Computed values

Cu2TiTe2 (P-3m1, no. 164) by DFT (PBE) → net magnetic moment μ 0.00 μB/atom
YPt2Ge2 (P4/nmm, no. 129) by DFT (r2SCAN) → net magnetic moment μ 0.00 μB/atom
Bi4I (C2/m, no. 12) by r2SCAN+D4 → cell volume per atom 37.8 Å^3/atom
Pd4Al (I4/m) by DFT (PBE) → cell volume per atom 15.0 Å^3/atom
Cs4CaNi3F12 (R-3m) by DFT (r2SCAN) → cell volume per atom 16.7 Å^3/atom
Li2MgF4 (P4_122, no. 91) by DFT (r2SCAN) → density 2.71 g/cc, ΔE vs. competing phases 17 meV/atom, E_coh 4.64 eV atom⁻¹
FeNbV2O8 (Cm, no. 8) by r2SCAN+U → computed electronic band gap 1.32 eV
Cs2MnO4 (Pnma), double counting: following, kelvin: 600 by PBEsol+DMFT at 600 K, paramagnetic → E_g (DMFT, paramagnetic) 0.0 eV, maximum persistent local moment μ_loc (one Cartesian component, paramagnetic DMFT) 0.9 μ_B, highest DMFT-calculated instantaneous local moment along the quantization axis 1.90 μ_B